- HfZrO4 in No. 7, S atom occupying an O lattice site, polar orthorhombic phase, Hf and Zr in alternate (001) planes, charge -1, spin 1/2, on the O site with 1 Hf and 2 Zr at a mean 2.11 Å, about C1 symmetry, nucleus: Zr with 6 O at 2.10 to 2.38 Å and 1 S at 2.37 Å, with the most spin: HSE06 hybrid DFT atomic spin population (Voronoi partitioning) 0.391 electrons, integrated s spin density inside the atomic PAW sphere 0.030 electrons, d-projected spin magnetization within the atom's PAW sphere 0.290 electrons, f-orbital spin population in the atom's PAW sphere 0.001 electrons
- m-HfO2, pair made of a C atom occupying an O lattice site and a Sr atom occupying a Hf lattice site, charge -1, spin 1/2, on the O site with 3 Hf at a mean 2.08 Å, about C1 symmetry, nucleus: Hf with 7 O at 2.05 to 2.21 Å, 3.04 Å from the atom with the most spin: HSE06 hybrid DFT atomic spin population (Voronoi partitioning) 0.009 electrons, d-projected spin magnetization within the atom's PAW sphere 0.007 electrons
- A-La2O3, pair made of a Zr atom occupying a La lattice site and the O vacancy, charge 0, spin 1/2, on the O site with 4 La at a mean 2.39 Å, about Cs symmetry, nucleus: La with 7 O at 2.36 to 2.69 Å, 5.85 Å from the atom with the most spin: HSE06 hybrid DFT (remark: this charge is never the stable one) atomic spin population (Voronoi partitioning) 0.011 electrons, d-projected spin magnetization within the atom's PAW sphere 0.003 electrons, f-orbital spin population in the atom's PAW sphere 0.002 electrons
- 4H-SiC, pair made of C on the Si site and an O atom occupying a C lattice site, 4H polytype, charge +1, spin 1/2, on the hexagonal site of C and the quasi-cubic site of Si, about Cs symmetry, nucleus: Si with 4 C at 1.87 to 1.93 Å, 3.04 Å from the atom with the most spin, mean of 2 alike: r2SCAN on HSE06 geometries atomic spin population (Voronoi partitioning) 0.018 electrons
- HfSiO4 in I41/amd, Si on Hf's site next to interstitial H, charge 0, spin 1/2, about C1 symmetry, nucleus: Si with 3 O at 1.68 to 1.74 Å, part of the defect and with the most spin: r2SCAN on HSE06 geometries (remark: this charge is never the stable one) atomic spin population (Voronoi partitioning) 0.560 electrons
- GaAs, pair made of a B atom occupying a Ga lattice site and Ga on the As site, charge +1, spin 1/2, about Cs symmetry, nucleus: Ga with 3 As at 2.44 to 2.47 Å and 1 Ga at 2.57 Å, 2.57 Å from the atom with the most spin, mean of 2 alike: r2SCAN on HSE06 geometries (remark: probably depends on the cell's size) atomic spin population (Voronoi partitioning) 0.128 electrons
- cassiterite (SnO2), pair made of a F atom occupying an O lattice site and a Ga atom occupying a Sn lattice site, charge +1, spin 1/2, about Cs symmetry, nucleus: Sn with 6 O at 2.05 to 2.09 Å, 4.86 Å from the atom with the most spin, mean of 2 alike: PBEsol on HSE06 geometries atomic spin population (Voronoi partitioning) -0.001 electrons
- monoclinic ZrO2, pair made of a F atom occupying an O lattice site and an Y atom occupying a Zr lattice site, charge -1, spin 1/2, on the O site with 3 Zr at a mean 2.09 Å, about C1 symmetry, nucleus: Zr with 7 O at 2.05 to 2.30 Å, 3.31 Å from the atom with the most spin: PBEsol on HSE06 geometries atomic spin population (Voronoi partitioning) 0.069 electrons
- Ge, W on a lattice site, at the measured lattice, charge -1, spin 1/2, about D2d symmetry, nucleus: W with 4 Ge at 2.44 to 2.45 Å, part of the defect and with the most spin: HSE06 hybrid DFT atomic spin population (Voronoi partitioning) 0.879 electrons, integrated s spin density inside the atomic PAW sphere 0.067 electrons, p contribution to the site's PAW-sphere spin magnetisation -0.001 electrons, d-projected spin magnetization within the atom's PAW sphere 0.683 electrons
- GaP, pair made of a Cd atom occupying a Ga lattice site and an O atom occupying a P lattice site, charge -1, spin 1/2, about C3v symmetry, nucleus: Ga with 1 O at 2.05 Å and 3 P at 2.38 to 2.40 Å, with the most spin, mean of 3 alike: r2SCAN on HSE06 geometries (remark: this charge is never the stable one; probably depends on the cell's size) atomic spin population (Voronoi partitioning) 0.100 electrons
- diamond cubic Si in Fd-3m, S on Si's site next to Te on Si's site, charge +1, spin 1/2, about Cs symmetry, nucleus: Si with 4 Si at 2.35 to 2.36 Å, 3.85 Å from the atom with the most spin, mean of 2 alike: DD-PBE0 on HSE06 geometries (remark: probably depends on the cell's size; sensitive to the k-mesh) atomic spin population (Voronoi partitioning) 0.008 electrons
- GaN, pair made of an Al atom occupying a Ga lattice site and a Mn atom occupying a Ga lattice site, charge 0, spin 2, about Cs symmetry, nucleus: Ga with 4 N at 1.95 Å, 3.18 Å from the atom with the most spin, mean of 2 alike: HSE06 hybrid DFT atomic spin population (Voronoi partitioning) 0.009 electrons, integrated s spin density inside the atomic PAW sphere 0.003 electrons, p contribution to the site's PAW-sphere spin magnetisation 0.004 electrons, d-projected spin magnetization within the atom's PAW sphere 0.002 electrons
- α-quartz SiO2 in P3221, Ge on Si's site next to interstitial Cu, charge +2, spin 1/2, about C1 symmetry, nucleus: Cu with 4 O at 1.88 to 2.24 Å, part of the defect and with the most spin: PBEsol on HSE06 geometries atomic spin population (Voronoi partitioning) 0.604 electrons